DFT results

1. interstitial O near the interface of amorphous HfO2 on amorphous InGaZnO4, 4.5 Å into the amorphous InGaZnO4 from interface 2, bonded to 2 O at charge +2, bonded to 1 In + 2 Zn at charge -2: HISS (remark: one site in one model; the glass itself may hold the carrier; not converged with the cell's size; the same calculation in HSE06 missed its lab check) transition level above valence band of amorphous InGaZnO4 (+2/+1) 0.93 eV
2. oxygen vacancy near the a-SiO$_2$/a-InGaZnO$_4$ interface (model 2), within non-crystalline InGaZnO$_4$, 0.5 Å from interface no. 2: TASK (remark: one site in one model; a metastable level in HSE06; the glass itself may hold the carrier; the defect moves or rebonds away from this site; the same calculation in HSE06 missed its lab check) transition level above valence band of amorphous InGaZnO4 (+1/0) 0.13 eV
3. N_O near the a-Al$_2$O$_3$/a-InGaZnO$_4$ interface, within non-crystalline InGaZnO$_4$, 0.6 Å from interface no. 2: HISS (remark: one site in one model; a metastable level in HSE06; includes a wider rearrangement of the stack; an unsure charge correction; its depth differs with its charge; the same calculation in HSE06 missed its lab check) transition level above valence band of amorphous InGaZnO4 (+5/+4) 2.23 eV